crystal; space group; system; theory; density of states within about 0.4 eV of the Fermi level [states/eV per atom]
Sr2VNbO6; C2/m; no spin; rev-vdW-DF2; 0.368
Pd5Bi; Cmme; -; optB86b-vdW; 0.819